formula & symmetry & functional & conduction-band effective mass [m₀] \\
\hline
triclinic (N2H5)2(C2N8) & P-1 & r2SCAN+rVV10 & 5.60 \\